First-principles data

Formula	Space group	Case	Functional	Theoretical bandgap [eV]
Pd2AgSb	Fm-3m	(110) surface, 9.1 Å film	r²SCAN+SOC	0.00
Nb$_{6}$NiCu(100)	I4/mmm, #139	6.9 Å thick	HISS	0.00
GaScAlN$_{2}$P	Cm, #8	-	r2SCAN	1.27
SrNiSi$_{2}$(11-20)	R3m, #160	3.9 Å thick	r2SCAN	0.00